We ran r2SCAN meta-GGA on a (110) film of CsSnS3 (about 7 Å thick, with Se for the outermost S) and found that its EA is 2.98 eV.
We ran GGA-PBEsol on tetragonal Ir3Ni in P4/mmm (remark: without LO-TO splitting) and found that its highest optical phonon frequency at Γ is 255 cm⁻¹.
We ran r2SCAN meta-GGA on the (001) surface plane of tetragonal SiSn in P4_322 (5.9 Å film, hydrogen-capped) and found that its calculated energy band gap is 2.08 eV.
When a neutral Pt vacancy (5-fold site) in Y2CrPt3Si4 in P-4m2 (30-atom cell, from the pure elements) is calculated with r2SCAN meta-GGA, the energy of formation is 3.05 eV.
We ran GGA-PBEsol on monoclinic ScAg3As2O8 in C2/m (remark: doubtful: two programs disagree under PBEsol) and found that its calculated energy band gap is 0.68 eV.
When Se_Te (site 7 of 7) in monoclinic MgHg6Te7 in Cm (1 in 21) is calculated with r2SCAN+D3(BJ)+SOC (remark: doubtful: it includes the strain energy of another functional's geometry), the energy of substitution is -0.07 eV.
We ran BLYP on CsTcCl6 in R-3m (remark: doubtful: the average over energy may be far from the value at the Fermi level itself, and can even change the other way) and found that its N(E) within ~0.4 eV of E_F is 0.981 states/eV per atom.
When In2ZrTiF10 in Cm is calculated with GGA-PBEsol, the mean nearest-neighbour (NN) distance of titanium for a coordination number of 6 is 1.885 Å and the mean nearest-neighbour (NN) distance of zirconium for a coordination number of 6 is 2.018 Å.